r²SCAN run on Hf3 O8 Sr2 (C2/m) finished: minimum hafnium–oxygen bond distance d_min = 2.04 Å, minimum strontium–oxygen bond distance d_min = 2.46 Å
r2SCAN + spin-orbit coupling run on Ca2Mg(PO4)2·2H2O (P-1), electrons as charge carriers finished: Seebeck coefficient (1e+18 cm⁻³ doping, 300 K) = -402 μV K⁻¹, Seebeck coefficient (1e+19 cm⁻³ doping, 300 K) = -211 μV K⁻¹, Seebeck coefficient (1e+20 cm⁻³ doping, 300 K) = -68 μV K⁻¹
r2SCAN + spin-orbit coupling run on palladium(II) selenide (P4_2/m), hole carriers (remark: The undoped crystal's own electrons and holes change the coefficient by 10 μV/K or more up to 10²⁰ per cm³ at 300 K, up to 10²¹ at 600 K and up to 10²¹ at 900 K, and the second set's often at heavier doping and lower temperature too. Those values, of which some even have their sign reversed, hang on the overlap, and on giving electrons and holes the same relaxation time. r2SCAN can close a real gap. HSE06 gives these bands a gap of 0.29 eV) finished: Seebeck coefficient (1e+18 cm⁻³ doping, 600 K) = -8 μV K⁻¹, Seebeck coefficient (1e+19 cm⁻³ doping, 600 K) = -4 μV K⁻¹, Seebeck coefficient (1e+20 cm⁻³ doping, 600 K) = 30 μV K⁻¹, Seebeck coefficient (1e+21 cm⁻³ doping, 600 K) = 102 μV K⁻¹
r2SCAN+U run on Y2MnO4(AsO4) (I-4m2) finished: lattice vibrational free energy at 50 K = 72 meV atom⁻¹, lattice vibrational free energy at 100 K = 70 meV atom⁻¹, lattice vibrational free energy at 200 K = 62 meV atom⁻¹, lattice vibrational free energy at 298 K = 45 meV atom⁻¹, lattice vibrational free energy at 600 K = -39 meV atom⁻¹, lattice vibrational free energy at 1000 K = -206 meV atom⁻¹
r2SCAN+rVV10 run on Br1 H2 Tb1 (R-3m), at 600 K finished: frequency below which phonons contribute 50% of κL = 70 cm^-1, frequency below which phonons contribute 90% of κL = 156 cm^-1
HSE run on Er1 Pt1 Sb1 (F-43m), electrons as charge carriers finished: (PF/τ)_max (300 K) = 22 ×10¹⁰ W/(m K² s), (PF/τ)_max (600 K) = 64 ×10¹⁰ W/(m K² s), (PF/τ)_max (900 K) = 110 ×10¹⁰ W/(m K² s)
r²SCAN run on NdNiP (P63/mmc) finished: superconducting gap Δ neglecting 4f magnetic moments = 0.061 meV, London penetration length excluding 4f moments = 75 nm, coherence length in the absence of 4f local moments = 760 nm, γ (with electron-phonon mass enhancement) = 6.9 mJ/(K² mol of formula units), electronic density of states N(EF) for both spin directions = 0.69 per eV per atom, intraband plasma frequency Ωp = 3.1 eV
r²SCAN run on Al8 Cu4 Dy1 (I4/mmm) finished: lattice vibrational free energy at 50 K = 40 meV atom⁻¹, lattice vibrational free energy at 100 K = 38 meV atom⁻¹, lattice vibrational free energy at 200 K = 24 meV atom⁻¹, lattice vibrational free energy at 298 K = 1 meV atom⁻¹, lattice vibrational free energy at 600 K = -113 meV atom⁻¹, lattice vibrational free energy at 1000 K = -322 meV atom⁻¹
r2SCAN+rVV10 run on Cd1 Te2 Zn1 (P3m1) finished: linear strain along a (%) per 1% increase in volume = 0.36, percentage change in lattice constant c for a volume change of 1% = 0.27
r²SCAN run on Ca4BiAsO (I4mm) (remark: signs depend on the cell's orientation) finished: r13^el = 0.25 pm/V, r33^el = -0.54 pm/V, r51^el = 0.27 pm/V
r2SCAN+rVV10 run on Cs1 O2 P1 S1 (P-1) finished: lattice vibrational free energy at 50 K = 67 meV atom⁻¹, lattice vibrational free energy at 100 K = 63 meV atom⁻¹, lattice vibrational free energy at 200 K = 46 meV atom⁻¹, lattice vibrational free energy at 298 K = 21 meV atom⁻¹, lattice vibrational free energy at 600 K = -91 meV atom⁻¹, lattice vibrational free energy at 1000 K = -294 meV atom⁻¹
r²SCAN run on Hf2 La2 O5 Se2 (I4/mmm), at 600 K finished: κph ∥ a = 4.9 W m-1 K-1, lattice contribution to the b-axis thermal conductivity = 4.9 W m-1 K-1, lattice thermal conductivity along the c axis = 1.7 W m-1 K-1